Simulation summary

crystal; system; method; remark; change in adsorption energy relative to the clean surface (positive = weaker binding) [eV]
F-precovered Rh(111) (9.9 F per nm²) with adsorbed HCO; in-plane cell area 1.01 nm²; optB88-vdW//rev-vdW-DF2; "the same calculation in rev-vdW-DF2 missed its lab check on clean surfaces; an adsorbed state may be short-lived"; 0.21
MoH2Cp2 adsorbed on Mo(110) precovered with 11.4 H per nm²; in-plane cell area 1.75 nm²; r²SCAN+rVV10//rev-vdW-DF2; "the same calculation in rev-vdW-DF2 missed its lab check on clean surfaces; an adsorbate's ring lies on the surface, and has nearly left its metal; an adsorbed state may be short-lived; it may split as it lands"; 1.08